DFT results

Within PBEsol + Landauer transport, the D513 Ni2Al3(11-20) / 4 atomic planes of hcp Ru(0001) / D513 Ni2Al3(11-20) junction (listed from the bottom up, matched at 2:11:2 surface cells, strained by up to 3%, each crystal's close-packed rows turned from the last one's by 2° then 2°) (remark: the same calculation in r2SCAN missed its lab check on sharp joins of pure metals; an idealized interface) is found to have an area-specific resistance of 3.00 fΩ m², a R̄ of 63.7 % and a ballistic Landauer conductance per unit area of 0.2120 ×10¹⁵ S/m².
gaseous Ga(PH3) (name: (phosphine)gallium) was studied in PBE0-D3(BJ)//ωB97X-D3(BJ) (remark: not checked against measurements), where its IE_v equals 5.55 eV, its adiabatic ionization energy equals 5.42 eV, its EA_vert equals 0.26 eV, its adiabatic EA equals 0.40 eV and its anion vertical detachment energy equals 0.44 eV.
The initial uptake of (ethylcyclopentadienyl)(pyrrolyl)ruthenium with no inhibitor on amorphous WO3 with 4.1 OH per nm² (a model of tungsten's native oxide) versus amorphous SiO2 with 4.1 OH per nm² (precursor at 10 Pa) was studied in transition-state theory on HSE06-D3(BJ)//r²SCAN+rVV10 (no better than guessing on published processes) (remark: r2SCAN+rVV10 missed its lab check on sticking probabilities; first steps on ideal surfaces, not a film's selectivity; one patch of a glass that a learned potential made; the limits are for a further step that takes 1 s or no time; the slab has a lower form; this approach missed its lab check on selectivity; uptake on SiO2 is rough), where its log₁₀ of uptake rate on oxidized W over SiO2 (lower limit, 150 °C) equals 0.0, its log₁₀ of uptake rate on oxidized W over SiO2 (lower limit, 250 °C) equals 0.0, its upper limit of log10 of the uptake rate on oxidised W over that on SiO2 at 150 °C equals 6.2 and its upper limit of log10 of the uptake rate on oxidised W over that on SiO2 at 250 °C equals 5.1.
An interstitial titanium atom in 2H-MoS2 (space group P63/mmc) was studied in r²SCAN+rVV10, where its shortest Ti–S bond length, q = +3 equals 2.43 angstrom, its shortest Ti–S bond length, q = +2 equals 2.46 angstrom and its shortest Ti–S bond length, q = +1 equals 2.46 angstrom.
the attack of OH⁻ on Si(OH)3-OGa(OH)2(H2O) (a cluster representing gallium silicate) that breaks the Si–O bond in water (3 further explicit waters, etchant at 1 mol/L, associative path) was studied in ωB97M-V/SMD//B3LYP-D4 (remark: this method missed its lab check; the change with temperature is unreliable; the metal has fewer neighbors than in many solids, so may react far more easily than its film; the metal may hold too few waters; forms with a further bridge, which can be much lower, were left out), where its Gibbs energy of activation at 80 °C taken as the largest increase from the reactants or any preceding minimum equals 105.6 kJ mol⁻¹ and its log10 k (Eyring, per bond, k in s⁻¹, 80 °C, 1 M etchant) equals -2.7.
Interstitial Pt in 4H-SiC (space group P63mc) (in its lowest form at each charge) was studied in r2SCAN meta-GGA (remark: not checked against measurements), where its transition level ε(2+/+) measured from the VBM equals 0.35 eV, its pressure coefficient of the energy separation from the VBM up to the (+2/+1) level equals 0 meV/GPa and its pressure derivative of the (+2/+1) level depth below the conduction-band minimum equals 2 meV/GPa.
Within optB88-vdW//r²SCAN+rVV10, the reaction O-H* + HfCp(NMe2)3 → O-Hf(C5H5)(NMe2)2* + HNMe2 (HfCp(NMe2)3 = (cyclopentadienyl)tris(dimethylamido)hafnium) on β-Si3N4(0001) with 6.0 OH and 6.0 NH per nm² (1.50 nm² cell) (remark: not checked against measurements; the slab has a lower form) is found to have a ΔEr for non-interacting reactants going to non-interacting products of -1.63 eV.
An unsupported (001) film with a thickness of 1.17 nm, made of MoSi2 (molybdenum silicide) (space group I4/mmm) (9 atomic layers, both faces Si-terminated and cut 1.29 Å above the next Mo layer, with 9.7 Cl atoms/nm² adsorbed in an ordered layer on the top face, 300 K, current along [110]) was studied in r2SCAN meta-GGA (remark: not checked against measurements; the adsorbed atoms are so close that they probably repel and overlap), where its width-normalized ballistic conductance equals 5.33 G₀/nm, its conductance per unit cross-section in the ballistic limit equals 0.352 ×10¹⁵ S/m², its ballistic conductance per area normalized to the bulk value equals 3.13, its conductivity relative to bulk at the same constant relaxation time equals 2.37 and its ballistic conductance normalized to the clean-film value in the same crystallographic direction equals 1.54.
(1-ethyl-1,4-cyclohexadiene)(ethylbenzene)ruthenium adsorbed on a full inhibitor layer of acetic acid (bound by AcOH → C2H3O2* + ½ H2; 7.6 per nm²) on bare Ru(0001) (1.57 nm² cell) was studied in rev-vdW-DF2//r²SCAN+rVV10 (remark: not checked against measurements), where its molecular E_ads, negative for exothermic adsorption equals -0.45 eV.
Within GGA-PBEsol, the complex formed by an oxygen monovacancy and fluorine replacing oxygen in m-ZrO2 (in the lowest form on its migration path) (remark: the pair may not be bound; a rival form or path lies close; not checked against measurements) is found to have a lowest principal value of the defect elastic dipole, q = +3, Fermi energy at the valence-band maximum (expansion positive) of -8.9 eV, an elastic dipole P_mid (intermediate eigenvalue, positive for outward expansion of the crystal), charge +3, EF = VBM of 1.8 eV and a largest principal elastic dipole component, q = +3, Fermi level referenced to and set at the VBM (positive sign for lattice dilation) of 7.8 eV.
near-interfacial O_i defect in an a-Al2O3/a-InGaZn4O7 stack (5.4 Å into the amorphous Al2O3 from interface 2, bonded to 1 O at charge +2, bonded to 4 Al at charge -2) was studied in HSE06 hybrid DFT (remark: one site in one model; shallow levels aren't counted; the defect moves or rebonds away from this site; its depth differs with its charge), where its stable charge state q at EF = EV (amorphous InGaZn4O7) equals 2 e and its q at EF = E_CBM of amorphous InGaZn4O7 equals -2 e.
the gas-phase dissociation AlMe(O2CH) → Al(O2CH) + CH3 was studied in PBE0-D3(BJ)//ωB97X-D3(BJ) (remark: not checked against measurements), where its bond dissociation energy D_0 equals 1.95 eV.